Simulation summary

| formula | case | theory | remark | result |
|---|---|---|---|---|
| amorphous Si3N4 with 4.3 F and 4.3 NH per nm² | etch step (*N)3SiF + HF(g) + HF(g) → (*N)2SiF2 + *NH + HF(g) (HF breaking the Si-N back bond, with a second HF as the proton's relay), at the Si that starts bonded to F at 1.58, N at 1.73, N at 1.77 and N at 1.80 Å, whose 1.80 Å bond breaks, 1.16 nm² cell | rev-vdW-DF2//r²SCAN+rVV10 | not checked against measurements; one patch of a glass that a learned potential made; one site of one small amorphous model; the surface is metastable, as it has a lower form | total adsorption energy of the two co-adsorbed reactants (negative for exothermic adsorption) -1.10 eV |
| Ge(111) with a single hydrogen atom chemisorbed on each first-layer germanium atom | etch step (*Ge)SiH3 + HF(g) + H2O(g) → *GeH + H2O(g) + SiH3F(g) (HF breaking the last Si-Ge back bond, with H2O as the proton's relay), A_cell = 1.25 nm² | RPBE//r²SCAN+rVV10 | not checked against measurements | total adsorption energy of the two co-adsorbed reactants (negative for exothermic adsorption) -0.21 eV; ΔE_rxn with reactants and products at infinite separation -0.92 eV; energy change on forming the adsorbed products from the separated reactants -0.75 eV; ΔE_des for removal of both gas-phase products -0.16 eV |
| low-cristobalite SiO2(101) with 4.9 single silanol groups per square nanometre | reaction O-Sb(OEt)2* + H2O + H2O → O-Sb(OH)(OEt)* + EtOH + H2O (co-reactant's ligand exchange; following O-H* + Sb(OEt)3 → O-Sb(OEt)2* + EtOH; the grafted Sb is bonded to one O of the surface), in-plane supercell area 1.63 nm² | r²SCAN+rVV10 | not checked against measurements | E_coads of both molecules before reaction, negative = bound -1.38 eV; energy of the separated products relative to the separated reactants 0.25 eV; reaction energy for the lowest-energy site found, between separated reactants and separated products 0.10 eV; pre-desorption reaction energy, from separated reactants to adsorbed products -0.72 eV; ΔE_des for release of both gas-phase products 0.97 eV |